First-principles data

Crystal & Space group & Method & Average distance d$_{avg}$ from Ir to the 6 nearest atoms [Å] & Average distance d$_{avg}$ from Rh to the 6 nearest atoms [Å] \\
\hline
monoclinic Ca$_{2}$IrO$_{6}$Rh & C2/m & r2SCAN meta-GGA & 2.006 & 2.027 \\